{"formula": "sapphire (Al2O3)", "case": "N interstitial, in its lowest form at each charge", "xc": "DD-r2SCAN", "remark": "the same atoms are lower as another defect; a doubtful state; not checked against measurements", "minimum principal component of the elastic dipole tensor, charge state -3, Fermi level at the valence band maximum (positive for expansion) [eV]": 9.0, "elastic dipole P_mid (intermediate eigenvalue, positive for outward expansion of the crystal), charge -3, E_F = VBM [eV]": 40.5, "largest principal value of the elastic dipole tensor in charge state -3 with the Fermi level at the VBM (positive for lattice expansion) [eV]": 45.0}
{"formula": "ZrHfO4", "sg": "Pc", "case": "N substituting for O next to F substituting for O, an ordered alloy, in its lowest form at each charge", "xc": "r2SCAN meta-GGA", "remark": "not checked against measurements", "lowest eigenvalue of the elastic dipole tensor in charge state 0 (positive for lattice expansion) [eV]": -1.7, "middle principal value of the elastic dipole tensor P_ij at q = 0 (positive = expands the crystal) [eV]": 4.6, "maximum eigenvalue of the elastic dipole tensor P_ij for q = 0 (positive = expansive) [eV]": 6.1}
{"formula": "monoclinic HfO2", "sg": "P21/c", "case": "interstitial In, in the lowest form on its migration path", "xc": "r2SCAN meta-GGA", "remark": "a rival form or path lies close; not checked against measurements", "minimum principal component of the elastic dipole tensor, charge state +1, Fermi level at the valence band maximum (positive for expansion) [eV]": 11.6, "elastic dipole P_mid (intermediate eigenvalue, positive for outward expansion of the crystal), charge +1, E_F = VBM [eV]": 22.0, "largest principal value of the elastic dipole tensor in charge state +1 with the Fermi level at the VBM (positive for lattice expansion) [eV]": 29.0}
{"formula": "GaN", "case": "F interstitial next to a F interstitial, in its lowest form at each charge", "xc": "HSE06 hybrid DFT", "remark": "not checked against measurements", "minimum principal component of the elastic dipole tensor, charge state -2, Fermi level at the valence band maximum (positive for expansion) [eV]": 15.5, "elastic dipole P_mid (intermediate eigenvalue, positive for outward expansion of the crystal), charge -2, E_F = VBM [eV]": 17.2, "largest principal value of the elastic dipole tensor in charge state -2 with the Fermi level at the VBM (positive for lattice expansion) [eV]": 32.2}
{"formula": "A-La2O3", "case": "La monovacancy, in its lowest form at each charge", "xc": "r2SCAN meta-GGA", "remark": "not checked against measurements", "minimum principal component of the elastic dipole tensor, charge state -3, Fermi level at the valence band maximum (positive for expansion) [eV]": 2.9, "elastic dipole P_mid (intermediate eigenvalue, positive for outward expansion of the crystal), charge -3, E_F = VBM [eV]": 12.4, "largest principal value of the elastic dipole tensor in charge state -3 with the Fermi level at the VBM (positive for lattice expansion) [eV]": 12.4}
{"formula": "3C-SiC", "sg": "F-43m", "case": "Rh substituting for Si, in its lowest form at each charge", "xc": "r2SCAN meta-GGA", "remark": "the spin is unsure; not checked against measurements", "minimum principal component of the elastic dipole tensor, charge state -1, Fermi level at the valence band maximum (positive for expansion) [eV]": 4.9, "elastic dipole P_mid (intermediate eigenvalue, positive for outward expansion of the crystal), charge -1, E_F = VBM [eV]": 10.3, "largest principal value of the elastic dipole tensor in charge state -1 with the Fermi level at the VBM (positive for lattice expansion) [eV]": 10.3}
{"formula": "beta-Si3N4", "case": "O substituting for N next to B substituting for Si, in its lowest form at each charge", "xc": "r2SCAN meta-GGA", "remark": "the pair may not be bound; not checked against measurements", "minimum principal component of the elastic dipole tensor, charge state -2, Fermi level at the valence band maximum (positive for expansion) [eV]": -16.7, "elastic dipole P_mid (intermediate eigenvalue, positive for outward expansion of the crystal), charge -2, E_F = VBM [eV]": -11.9, "largest principal value of the elastic dipole tensor in charge state -2 with the Fermi level at the VBM (positive for lattice expansion) [eV]": 8.4}
{"formula": "zircon-type HfSiO4", "case": "B substituting for Si, in its lowest form at each charge", "xc": "HSE06 hybrid DFT", "remark": "not checked against measurements", "minimum principal component of the elastic dipole tensor, charge state -1, Fermi level at the valence band maximum (positive for expansion) [eV]": -12.9, "elastic dipole P_mid (intermediate eigenvalue, positive for outward expansion of the crystal), charge -1, E_F = VBM [eV]": -8.1, "largest principal value of the elastic dipole tensor in charge state -1 with the Fermi level at the VBM (positive for lattice expansion) [eV]": -8.1}
{"formula": "beta-Ga2O3", "sg": "C2/m", "case": "S substituting for O, in its lowest form at each charge", "xc": "DD-r2SCAN", "remark": "not checked against measurements", "minimum principal component of the elastic dipole tensor, charge state +2, Fermi level at the valence band maximum (positive for expansion) [eV]": 3.6, "elastic dipole P_mid (intermediate eigenvalue, positive for outward expansion of the crystal), charge +2, E_F = VBM [eV]": 16.9, "largest principal value of the elastic dipole tensor in charge state +2 with the Fermi level at the VBM (positive for lattice expansion) [eV]": 22.3}
{"formula": "AlAs", "case": "H interstitial next to an As monovacancy, in its lowest form at each charge", "xc": "HSE06 hybrid DFT", "remark": "not checked against measurements", "minimum principal component of the elastic dipole tensor, charge state -1, Fermi level at the valence band maximum (positive for expansion) [eV]": -19.9, "elastic dipole P_mid (intermediate eigenvalue, positive for outward expansion of the crystal), charge -1, E_F = VBM [eV]": -6.3, "largest principal value of the elastic dipole tensor in charge state -1 with the Fermi level at the VBM (positive for lattice expansion) [eV]": 0.6}
{"formula": "bixbyite In2O3", "case": "Y substituting for In, in its lowest form at each charge", "xc": "HSEsol", "remark": "the supercell may bias an open shell's anisotropy; not checked against measurements", "minimum principal component of the elastic dipole tensor, charge state +1, Fermi level at the valence band maximum (positive for expansion) [eV]": 2.2, "elastic dipole P_mid (intermediate eigenvalue, positive for outward expansion of the crystal), charge +1, E_F = VBM [eV]": 8.1, "largest principal value of the elastic dipole tensor in charge state +1 with the Fermi level at the VBM (positive for lattice expansion) [eV]": 10.0}
{"formula": "CuAu-I ordered GaInAs2", "case": "Ga monovacancy, an ordered alloy, in its lowest form at each charge", "xc": "HSE06 hybrid DFT", "remark": "not checked against measurements", "minimum principal component of the elastic dipole tensor, charge state -2, Fermi level at the valence band maximum (positive for expansion) [eV]": -7.7, "elastic dipole P_mid (intermediate eigenvalue, positive for outward expansion of the crystal), charge -2, E_F = VBM [eV]": -4.7, "largest principal value of the elastic dipole tensor in charge state -2 with the Fermi level at the VBM (positive for lattice expansion) [eV]": -1.8}